DFT results

- SrTiF5 (C2/c), at 1.5 GPa: r²SCANh calculated band gap 2.34 eV
- magnesium cadmium mercury selenide MgCdHg2Se4 (#8): SCAN calculated band gap 0.20 eV
- vacancy-ordered double perovskite Rb2ZrCl6 (Fm-3m): DFT (r2SCAN) calculated band gap 4.02 eV
- LiGaSTe (#24): HISS calculated band gap 3.37 eV